When thallium samarium telluride (TlSmTe<sub>2</sub>) in R-3m, #166 is calculated with r²SCAN+rVV10 and r²SCAN, the electron Frohlich coupling is 1.63, the electron polaron binding is 26 meV, the electron polaron mass is 0.87 m_e, the hole Frohlich coupling is 0.813, the hole polaron binding is 13 meV and the hole polaron mass is 0.23 m_e.
We ran r2SCAN meta-GGA on sodium tetrafluoroberyllate (Na<sub>2</sub>BeF<sub>4</sub>) in P2<sub>1</sub>/c, #14 and found that its electron Frohlich coupling is 4.68, its electron polaron binding is 257 meV, its electron polaron mass is 2.1 m_e and its mean longitudinal polar phonon is 51 meV.